Simulation summary

BaAlGe (P-6m2) | r²SCAN (remark: metallic, and in good metals electrons carry most of the heat) | bulk over shear modulus 1.28 | longitudinal sound speed 4.63 km/s | transverse sound speed 2.86 km/s | mean sound speed 3.16 km/s | Debye temperature 308 K | minimum lattice thermal conductivity 0.62 W/(m K)